First-principles data

According to mBEEF, the Y_Al⁰ defect (11-fold site) in Al5RhY in P4/mmm (supercell of 56 atoms) (remark: doubtful) has a density of electronic states g(E) within roughly 0.4 eV on either side of the Fermi level of 0.265 states/eV per atom.